Computed values

TaRbF3 (Pm-3m, No. 221), (001) in-plane biaxial strain of -2.25%, no out-of-plane cell relaxation
functional: hybrid DFT (HSE06)
remark: without LO-TO splitting
ω_max(Γ): 504 cm-1

Mg3NCl2I (Pm, No. 6)
functional: DFT (r2SCAN)
remark: without LO-TO splitting
ω_max(Γ): 629 cm-1

Sn3S2Se (Immm, No. 71), in the unit cell of Pb3S2Se
functional: PET-MAD-S 1.6 (machine-learned potential)
remark: without LO-TO splitting
ω_max(Γ): 157 cm-1

NiSi2 (P4/mmm)
functional: rVV10
remark: without LO-TO splitting
ω_max(Γ): 448 cm-1